{"formula": "Sn3Si4C2Ge5", "sg": "R3m", "xc": "TASK", "near-Fermi-level density of states (DOS, window half-width ≈ 0.4 eV) [states/eV per atom]": 0.113}
{"formula": "Ga2CuIr4Mn", "sg": "P4/mmm, #123", "xc": "r²SCAN", "near-Fermi-level density of states (DOS, window half-width ≈ 0.4 eV) [states/eV per atom]": 0.596, "highest spin moment of any atom [μ_B]": 3.652}
{"formula": "Sn2ZnCdCs4", "sg": "C2/m, #12", "xc": "r²SCAN", "conduction-band effective mass [m0]": 0.62}
{"formula": "Cu2Mg2Ca3P4", "sg": "P-3m1, #164", "xc": "LDA", "mean atomic volume [Å³/atom]": 18.7}
{"formula": "AuHgNi10", "sg": "C2/m, #12", "case": "+2.25% [010]/[100] shear strain", "xc": "r²SCAN", "calculated energy band gap [eV]": 0.00}
{"formula": "NiPt4Mn3", "sg": "Cmmm, #65", "case": "+2.4% uniaxial deformation along [100]", "xc": "PBEsol", "cell parameter a [angstrom]": 7.538, "unit cell dimension b [angstrom]": 7.638, "lattice parameter c [angstrom]": 3.810, "calculated density [g/cm^3]": 15.20, "nearest-neighbor distance averaged over all atoms [angstrom]": 2.674, "smallest first-neighbour distance of manganese [angstrom]": 2.668}
{"formula": "Sr2CN2Cl2", "sg": "P-3m1, #164", "xc": "HSE06", "conduction-band effective mass [m0]": 0.75}
{"formula": "Mg2LaBiO6", "sg": "R3", "xc": "HSE06", "mean atomic volume [Å³/atom]": 12.6}
{"formula": "xenon difluoride", "sg": "I4/mmm, #139", "xc": "r2SCAN+rVV10", "mh* (harmonic average over directions) [m0]": 1.859}
{"formula": "BiKSTe", "sg": "P21/m, #11", "xc": "PET-OMAD-S+D3(BJ) (machine-learned potential)", "mean atomic volume [Å³/atom]": 29.3}
{"formula": "Ga2Ru2Ca3Sr", "sg": "Cm, #8", "xc": "PBEsol", "near-Fermi-level density of states (DOS, window half-width ≈ 0.4 eV) [states/eV per atom]": 0.677}
{"formula": "Al2In2PAs3", "sg": "Cmm2, #35", "case": "(001)-plane biaxial strain: +3%, cell clamped out of plane", "xc": "r²SCAN", "total energy per atom referenced to zero strain [meV/atom]": 20.45, "avg. in-plane stress (+ = tension) [GPa]": 4.144}